## beta-Si3N4 (P6_3/m, no. 176), vacancy–C complex (V_N–C_Si), charge +1, on the N site with 3 Si at 1.73 Å, atom: N with 1 C at 1.40 Å and 2 Si at 1.82 to 1.84 Å, 1.4 Å from the defect
r²SCAN ΔSCF results
remark: such values missed their lab check
N 1s core-level shift relative to the same site in the perfect crystal: 1.83 eV
N 1s core-level binding energy shift relative to the average over N sites in the perfect crystal: 1.93 eV
initial-state contribution to the N 1s core-level shift relative to the same site in the perfect crystal: 2.06 eV
core-hole screening component of the nitrogen 1s XPS chemical shift vs. the same crystallographic site in the defect-free crystal: -0.23 eV

## 0.25 ML O(hcp)/Ru(0001)-(2×2), N atom (bonded to 2 C and Ti; one of 2 alike) of intact adsorbed Ti(NMe2)4, coverage 0.99 per nm²
PBEsol ΔSCF on r²SCAN+rVV10 geometries results
remark: not checked against measurements
ΔE_B(N 1s) vs. gas-phase Ti[N(CH3)2]4 (N bonded to 2 C and Ti) after adding Φ of the adsorbate-free surface to the Fermi-referenced E_B: 0.54 eV

## aminated monoclinic HfO2(001) with 3.8 × 10¹⁴ cm⁻² bridging NH2 and 3.8 × 10¹⁴ cm⁻² bridging OH, N atom (in C6H18HfN3; bonded to 2 C and Hf; one of 2 alike) of the adsorbed product of the step N-H* + Hf(NMe2)4 → N-Hf(NMe2)3* + HNMe2, coverage 0.95 per nm²
HSE06 ΔSCF on r²SCAN+rVV10 geometries results
remark: not checked against measurements; the surface is metastable, as it has a lower form; the product may have lower forms
N 1s binding energy minus that of N bonded to 2 C and one Hf in Hf(NMe2)4 gas: -1.12 eV

## low-cristobalite SiO2 (101) facet terminated by single silanols at 4.9/nm², N atom (in C12H31AlN3; bonded to 2 C and Al; accepting an H bond from O) of reacted Al(NEt2)3 (turned into C12H31AlN3 (with H from the slab, on O)), coverage 0.61 per nm²
PBEsol ΔSCF on r²SCAN+rVV10 geometries results
remark: not checked against measurements; other products may be lower
core-level N 1s binding-energy shift (relative to N bonded to 2 C and Al in gaseous Al(NEt2)3): 0.47 eV